* one Zr atom in Ti(0001) (substitutional site, top surface layer): RPBE on rescaled rev-vdW-DF2 geometries (remark: the same calculation in rev-vdW-DF2 missed its lab check on pure metals; magnetic, but relaxed without spin) energy to replace one titanium atom with zirconium using the elemental solids as reservoirs -0.14 eV, E_seg (vs. equivalent site 4.5 Å deep, negative when this site is preferred) -0.33 eV
* Sc in place of one Pd atom 1.9 Å below the Pd(100) surface: r2SCAN+rVV10 on rescaled rev-vdW-DF2 geometries (remark: the same calculation in rev-vdW-DF2 missed its lab check on pure metals) energy to replace one palladium atom with scandium using the elemental solids as reservoirs -4.10 eV, E_seg (vs. equivalent site 3.9 Å deep, negative when this site is preferred) -0.22 eV
* Ga on W's site in amorphous W39Si23N38, mean over sites: PBEsol on r2SCAN geometries (remark: not checked against measurements; a learned potential made the glass) site-substitution energy against elemental bulk Ga and W 0.45 eV
* Sc_Ni in the outermost plane of the ferromagnetic Ni(111) surface: r2SCAN+rVV10 on rescaled rev-vdW-DF2 geometries (remark: the same calculation in rev-vdW-DF2 missed its lab check on pure metals) formation energy of substitutional Sc on the Ni site, referenced to solid Sc and ferromagnetic solid Ni -1.60 eV, E_seg (vs. equivalent site 4.0 Å deep, negative when this site is preferred) -1.00 eV